Calculated properties

1. Er1 Ge1 Pd1 (Imm2): DFT-r2SCAN second-order elastic constant C11 206 GPa, second-order elastic constant C12 57.5 GPa, second-order elastic constant C13 115 GPa, second-order elastic constant C22 156 GPa, second-order elastic constant C23 69.7 GPa, second-order elastic constant C33 200 GPa
2. Bi2 Hf1 Ni4 Sb2 Zr2 (I4̄2m): DFT-r2SCAN second-order elastic constant C11 207 GPa, second-order elastic constant C12 65.3 GPa, second-order elastic constant C13 66.6 GPa, second-order elastic constant C33 202 GPa, second-order elastic constant C44 58.8 GPa, second-order elastic constant C66 63.9 GPa
3. Ca5 Cu1 Ga4 (P4/mmm): DFT-r2SCAN second-order elastic constant C11 63.7 GPa, second-order elastic constant C12 30.7 GPa, second-order elastic constant C13 31.6 GPa, second-order elastic constant C33 63.7 GPa, second-order elastic constant C44 38.0 GPa, second-order elastic constant C66 41.0 GPa
4. Co13Ni2 (P-1): DFT-r2SCAN second-order elastic constant C11 332 GPa, second-order elastic constant C12 129 GPa, second-order elastic constant C13 160 GPa, second-order elastic constant C22 410 GPa, second-order elastic constant C23 77.9 GPa, second-order elastic constant C33 375 GPa